Calculated properties

Co$_2$NiGe$_3$ (space group C2/m, no. 12) by PBEsol → V/N 12.5 A^3/atom
ordered HfTa$_{0.5}$Nb$_{0.5}$S$_2$Se$_2$ (space group C2/m, no. 12) by HSE06+D3(BJ) → V/N 20.5 A^3/atom
Zr$_2$Te (space group P6$_3$/mmc, no. 194) by PET-OMat-S (machine-learned potential) → V/N 24.5 A^3/atom
Cs$_3$F$_2$I (space group P$\bar{3}$m1, no. 164) by PBEsol → V/N 33.7 A^3/atom
Hf2GeN4 (space group P-3m1) by SevenNet-0 (machine-learned potential) → V/N 13.6 A^3/atom
ordered AlP$_{0.8}$As$_{0.2}$ (space group Imm2, no. 44) by PBEsol → V/N 20.9 A^3/atom
Sr$_3$BeN$_2$O (space group P4/mmm, no. 123) by HSE06 → V/N 17.1 A^3/atom
NiAs-type scandium monotelluride, [1$\bar{1}$00] axis strained uniaxially by +1% by PBEsol → V/N 24.7 A^3/atom
NiLa3O (space group Pm-3m) by vdW-DF2 → V/N 26.4 A^3/atom
ScInW$_2$O$_8$ (space group P$\bar{3}$m1, no. 164), pressurized to 4 GPa by MACE-MPA-0 (machine-learned potential) → V/N 17.4 A^3/atom
SnZrPb$_2$O$_7$ (space group C2, no. 5) by HSE06 → V/N 13.7 A^3/atom
HgCd3Te4 (space group I-42m) by PET-OMAD-S (machine-learned potential) → V/N 34.4 A^3/atom